First-principles data

- triclinic Sr4Zr3PbO12 in P-1: DFT (PBEsol) mean high-frequency relative permittivity 4.854, polarization-averaged long-wavelength refractive index 2.203
- cubic LiAg3TiS4 in P-43m: DFT (r2SCAN) mean high-frequency relative permittivity 5.338, polarization-averaged long-wavelength refractive index 2.311, optical birefringence (extraordinary minus ordinary) 0.000
- wurtzite-derived Mg2SbN3: r²SCAN+D3(BJ) mean high-frequency relative permittivity 4.957, polarization-averaged long-wavelength refractive index 2.226
- Cs2MgI3Cl in Immm: EV93 mean high-frequency relative permittivity 3.083, polarization-averaged long-wavelength refractive index 1.756
- tetragonal Tl2TeS4 in I4/m: DFT (PBEsol) (remark: doubtful) mean high-frequency relative permittivity 10.99, polarization-averaged long-wavelength refractive index 3.315
- orthorhombic RbKAuAs in Ama2, pressure: 6 GPa: DFT (r2SCAN) (remark: doubtful) mean high-frequency relative permittivity 7.534, polarization-averaged long-wavelength refractive index 2.745
- rhombohedral BaSr2La4O9 in R3: DFT (PBEsol) mean high-frequency relative permittivity 4.233, polarization-averaged long-wavelength refractive index 2.058, optical birefringence (extraordinary minus ordinary) -0.014
- monoclinic Na2MgZrSe4 in P2/m, (010) biaxial strain, ε = +0.5%: DFT (r2SCAN) (remark: doubtful) mean high-frequency relative permittivity 6.542, polarization-averaged long-wavelength refractive index 2.558
- tetragonal ZnInAlS4 in I-4: r²SCAN+D3(BJ)-ATM mean high-frequency relative permittivity 5.101, polarization-averaged long-wavelength refractive index 2.259, optical birefringence (extraordinary minus ordinary) -0.013
- orthorhombic barium gallate (BaGa2O4) in Ama2: AK13 mean high-frequency relative permittivity 3.008, polarization-averaged long-wavelength refractive index 1.734
- monoclinic BaSrMo2O8 in Pm: DFT (PBEsol) mean high-frequency relative permittivity 3.602, polarization-averaged long-wavelength refractive index 1.898
- monoclinic Sr4O2IBr3 in Cm: DFT (PBEsol) mean high-frequency relative permittivity 3.676, polarization-averaged long-wavelength refractive index 1.917
- monoclinic BaSr4N2Te2 in C2/m: DFT (PBEsol) (remark: doubtful) mean high-frequency relative permittivity 6.944, polarization-averaged long-wavelength refractive index 2.635
- trigonal HfTiSnO6 in P312: DFT (PBEsol) mean high-frequency relative permittivity 5.630, polarization-averaged long-wavelength refractive index 2.373, optical birefringence (extraordinary minus ordinary) -0.223
- monoclinic Cs3RbCu2AsP in Pm: r²SCAN+D3(BJ) (remark: doubtful) mean high-frequency relative permittivity 6.109, polarization-averaged long-wavelength refractive index 2.472
- B4PAsSb2 in I-42m: DFT (PBEsol) (remark: doubtful) mean high-frequency relative permittivity 10.90, polarization-averaged long-wavelength refractive index 3.302